{"formula": "Ta2C", "sg": "P-3m1", "case": "iron diffusion via vacancies, Ta-site substitutional–vacancy pair, vacancy also on the Ta site", "xc": "optB86b-vdW on r2SCAN geometries", "transition-state iron magnetic moment [μB]": 1.46}
{"formula": "unsupported (111) nanosheet comprising 5 cationic layers of orthorhombic Pbcn-HfO2", "case": "indices for (a, b, c) = (4.9, 5.7, 5.2) Å, 2 H2O(ads) per 48 Å² on each side", "xc": "LDA on r2SCAN+rVV10 geometries", "remark": "not checked against measurements; it may have no barrier to the lower form; only metastable", "E_rel w.r.t. monoclinic P21/c bulk and H2O(g) at 0 K [meV per cation]": 208.5}
{"formula": "bare NiAl(110)", "case": "ordered monolayer of the carboxylic acid C8H8O2 (R-COOH → RCOO* + ½ H2, R = benzyl), 3.46 molecules per nm², 2 per cell", "xc": "optB88-vdW on rev-vdW-DF2 geometries", "remark": "not checked against measurements; noisy by about 0.05 eV", "work function Φ of the uncoated substrate [eV]": 4.89}
{"formula": "the gas-phase dissociative electron attachment e⁻ + ZrCl2(NEtMe) → ZrCl2 + NEtMe⁻", "xc": "CCSD(T)//ωB97X-D3(BJ)", "remark": "not checked against measurements", "thermochemical threshold Eth(0 K) [eV]": 3.63}